Calculated properties

ωB97M-V/SMD//B3LYP-D4 run on second transition state in the aqueous cleavage of the Si-O bond of Si(OH)3-OZr(OH)3 (a cluster model of a silicate of Zr) by HF2⁻, 3 further explicit waters, etchant at 1 mol/L, associative path; at this point: H transfer finished: Wiberg bond index (WBI) for the Si-O bond to the departing group = 0.66, intrinsic atomic orbital (IAO) charge on the Si center = 1.89 e, IAO charge on the leaving O = -0.92 e
harmonic transition-state theory on rev-vdW-DF2 run on C6* (chain) → 2 CCC* on Ir(211), chain-C6: a chain of bare carbon atoms (remark: this method missed its lab check on barriers; a much lower path may exist) finished: log10 kf(200 °C) in s⁻¹ = -6.3, log10 kf(300 °C) in s⁻¹ = -2.7, log10 kf(400 °C) in s⁻¹ = -0.2, log10(k_rev/s⁻¹) at 300 °C, per site at unit coverages = -5.8
PBEsol on rescaled r2SCAN geometries run on RuSi in Pm-3m finished: bulk DOS at the Fermi level = 0.129 states/(eV atom)
GGA-PBEsol run on Nb, vacancy-mediated Co diffusion on the Nb sublattice, path: the lowest for long-range travel (remark: this method makes the host too soft in shear; an unconfirmed saddle; this method missed its lab check) finished: Em(ΔV/V0 = -1.5%, hydrostatic strain) = 1.566 eV, Em(ΔV/V0 = +1.5%, hydrostatic strain) = 1.482 eV, activation energy for migration in the most favorable orientation, (110) biaxial strain of -2% = 1.495 eV, activation energy for migration in the most favorable orientation, (110) biaxial strain of +2% = 1.458 eV, lowest migration barrier over all orientations with uniaxial stress along [100] giving -1% strain = 1.534 eV, lowest migration barrier over all orientations with uniaxial stress along [100] giving +1% strain = 1.525 eV
r²SCAN run on indium zinc oxide (amorphous, 1 In per 3 Zn), Zn atom (with a share of the trapped electrons; neighbours O at 1.95, 1.97 and 2.10 Å; nearest metal Zn at 2.37 Å; 2.16 Å from the defect) at interstitial H (charge -1; as a hydroxyl; nearest metals Zn at 2.0 Å, Zn at 2.2 Å, Zn at 2.6 Å, In at 2.6 Å and Zn at 2.7 Å) (remark: such values missed their lab check; a learned potential made the glass; it may ionize in a larger cell; metals trap two of the electrons, and in HSE06 such forms are almost never as stable as charge +1; the sign means little, as η is near 1) finished: nuclear quadrupole coupling constant C_Q of ⁶⁷Zn = 13.8 MHz, EFG asymmetry parameter η = 0.89
HSE06 on r2SCAN geometries run on amorphous InGaZnO4 (cooled at 270 K/ps), O atom (bonded to 3 In and 1 Zn; 3.13 Å from the defect) at an O vacancy (charge 0; the missing O was bonded to 2 In and 1 Ga; nearest metals Ga at 1.1 Å, In at 2.0 Å, In at 3.0 Å, Zn at 3.2 Å and In at 3.6 Å) (remark: such values missed their lab check; a learned potential made the glass; includes a lasting rearrangement of the glass) finished: ¹⁷O quadrupolar coupling constant C_Q = -2.84 MHz
RPBE//rev-vdW-DF2 run on the reaction SiH4* → SiH3* + H* on Si-terminated CoSi2(111) precovered with 3.6 CO per nm², 1.12 nm² cell finished: ETS − E(separately adsorbed products) = 1.02 eV, Ea,app (from the gas-phase reactant) = 0.92 eV
PW6B95-D3(BJ)//ωB97X-D3(BJ) run on gas-phase abstraction Pt(CH3)2(cod) + CH3 → Pt(CH2)(CH3)(cod) + CH4, cod: 1,5-cyclooctadiene (remark: the same calculation in ωB97M-V missed its lab check on activation energies) finished: Δ‡H at 298 K (doublet PES, referenced to separated reactants) = 32.7 kJ/mol